DFT results

sulfur at the Σ5 (210)[001] symmetric tilt grain boundary in fcc gold, 1 solute atom per 0.76 nm²; r2SCAN (remark: not checked against measurements); ΔE_seg,FS from substitutional bulk Au, solute in as-cleaved position, negative if bound -1.67 eV